Calculated properties

GFN1-xTB (tight binding) run on InGa₅PAs₅ (space group Cm), biaxially strained by -1.5% in the (010) plane finished: volume = 23.5 Å^3/atom
PET-MAD-S 1.6 (machine-learned potential) run on ordered Ge₀.₅Si₂.₅N₄ (space group Pm), +3% [010] uniaxial strain (remark: without LO-TO splitting) finished: maximum zone-center phonon frequency (no LO-TO splitting) = 1018 cm-1
PET-OMat-S (machine-learned potential) run on V₆O₇F₅ (space group C2) finished: volume = 11.4 Å^3/atom
GGA-PBEsol run on CoAg (space group P4/mmm), same cell size and shape as CoPt finished: net magnetic moment μ = 0.83 μB/atom
r²SCAN run on lutetium orthotantalate (space group P4̄2₁m) finished: density ρ = 9.077 g/cm^3, average nearest-neighbor distance = 2.005 Å; vs experimental value: LuTaO4 (phase not stated): density 9.75 g/cm³
RPBE run on SrCd (space group Pm3̄m) finished: calculated band gap E_g = 0.00 eV
r²SCAN run on Be₁₂Pt (space group I4/mmm), +0.75% [001] uniaxial strain finished: DOS near E_F (about ±0.4 eV) = 0.141 states/eV per atom, strain energy = 0.508 meV/atom, uniaxial stress (tension positive) = 2.399 GPa
GGA-PBE run on Y₃Fe₆NiB₂ (space group P6₃/mmc) finished: heat of formation = -0.25 eV atom⁻¹
HSEsol run on alpha-lithium metaaluminate (space group R3̄m) finished: calculated minimum vertical band gap = 8.363 eV
B3PW91 run on ordered Cd₀.₅Zn₀.₅S (space group P3m1) finished: calculated minimum vertical band gap = 2.682 eV
GGA-PBE run on SbGaAs2 (space group R3m) finished: volume = 30.1 Å^3/atom
PET-OMAD-S (machine-learned potential) run on InGa₂N₃ (space group P3m1) finished: E − E(Cm order, 50% unlike pairs) = 24.45 meV/atom
WC run on hafnium(IV) selenide, 2D slab finished: electron affinity = 5.04 eV
GGA-PBEsol run on InGa₅Sc₂N₈ (space group P4̄2m), +1% [001] uniaxial strain finished: lattice parameter a = 4.609 Å, c-axis length = 9.458 Å, density ρ = 5.500 g/cm^3, average nearest-neighbor distance = 1.990 Å, shortest Ga–X distance (X in the first shell) = 1.963 Å, maximum first-shell bond length around gallium = 1.970 Å
vdW-DF2 run on MoSeTe (space group R3m) finished: volume = 26.5 Å^3/atom
GGA-PBEsol run on PdNiSi₂ (space group P2₁/m) finished: lattice parameter a = 5.321 Å, b-axis length = 3.416 Å, c-axis length = 5.824 Å, density ρ = 6.941 g/cm^3, average nearest-neighbor distance = 2.327 Å, conventional unit cell angle β = 90.47 degrees
r²SCAN run on HfZrSi2O8 (space group C222) finished: calculated minimum vertical band gap = 4.114 eV
GGA-PBEsol run on TaNbO₅ (space group P2₁/m), strained +2.25% in shear between [100] and [010] finished: hole effective mass m_h* harmonically averaged over directions = 2.280 m₀, strain energy = 1.256 meV/atom, shear stress τ = 1.296 GPa
r²SCAN run on Na2Hf3Cl8 (space group R3m), +3% biaxial strain in the (11-20) plane finished: lattice parameter a = 7.184 Å, c-axis length = 21.34 Å, density ρ = 4.624 g/cm^3, average nearest-neighbor distance = 2.620 Å, shortest Cl–X distance (X in the first shell) = 2.526 Å, maximum first-shell bond length around chlorine = 2.901 Å
rev-vdW-DF2 run on PbGe₃S₄ (space group Pm), same cell size and shape as PbGe₃Se₄ finished: hole effective mass m_h* harmonically averaged over directions = 1.018 m₀
r²SCAN run on In₄NAsSb₂ (space group R3m) finished: DOS near E_F (about ±0.2 eV) = 0.177 states/eV per atom
PBE+U run on LiV₈GaO₁₆ (space group P1̄) finished: max. atomic spin moment m_s = 1.880 μ_B
GGA-PBE run on CuGaSSe (space group Pmm2), biaxially strained by -1% in the (001) plane finished: maximum first-shell bond length around sulfur = 2.369 Å, lattice strain Δd/d_0 of the (001) planes = 1.158 %
GGA-PBEsol run on LiCu₃Al₄O₈ (space group C2), biaxially strained by -1% in the (010) plane finished: calculated minimum vertical band gap = 1.480 eV